SnPb$_3$Se$_4$, 2D sheet by HSE06 (remark: doubtful: it includes the strain energy of another functional's geometry) → mixing enthalpy ΔH$_{mix}$ with respect to SnSe and PbSe in the same 2D structure 2.032 meV per atom
SnPbSe$_2$, 2D sheet by PBE (remark: doubtful: it includes the strain energy of another functional's geometry) → mixing enthalpy ΔH$_{mix}$ with respect to SnSe and PbSe in the same 2D structure 0.975 meV per atom